compound  symmetry  case  method  remark  result
orthorhombic Mg2TiGeO6  Amm2  2:2 superlattice  GGA-PBEsol  -  formation energy -2.53 eV/atom
rhombohedral NbS2 (niobium disulfide)  R-3m  -  r²SCAN  -  near-Fermi-level density of states (DOS, window half-width ≈ 0.4 eV) 0.513 states/eV per atom
orthorhombic YAsTe  Pnma  -  GGA-PBEsol  -  volume 24.1 Å^3/atom
orthorhombic FeNiZn4CdAg  Pmmm  1:1 superlattice  SOGGA  -  near-Fermi-level density of states (DOS, window half-width ≈ 0.4 eV) 0.520 states/eV per atom; spin polarisation in the vicinity of the Fermi level -30.97 %; largest atomic spin magnetic moment 2.387 μ_B
tetragonal LaAuCuGa2  P4/nmm  -  GGA-PBEsol  -  near-Fermi-level density of states (DOS, window half-width ≈ 0.4 eV) 0.550 states/eV per atom
cubic Ti6NiPt  Pm-3  1:1 superlattice  GGA-PBEsol  -  formation energy -0.44 eV/atom
CuInSeS  I212121  1 + 1 superlattice  SevenNet-0 (machine-learned potential)  -  formation energy -0.47 eV/atom
orthorhombic Ta2Mo3W3  Pmmn  2:2 superlattice  GGA-PBEsol  -  volume 15.9 Å^3/atom
scheelite-type BaWO4  I41/a  -  BLYP+U  doubtful  harmonic mean of the directional hole effective masses 3.326 mₑ
PbSnSe2  -  freestanding sheet, bilayer, 180° twist, Pb on top of Se  rVV10  doubtful  workfunction 5.59 eV
orthorhombic TaNbN2  Pbcm  2:2 superlattice  HSE  -  theoretical electronic band gap 0.00 eV
cubic W6SnPb  Pm-3  1:1 superlattice  HSE  -  theoretical electronic band gap 0.00 eV
delafossite copper indium oxide  -  -  vdW-DF2  doubtful: it includes the strain energy of another functional's geometry  formation energy -1.33 eV/atom
tetragonal LaYC4  P4/mmm  1:1 superlattice  HSE  -  theoretical electronic band gap 0.00 eV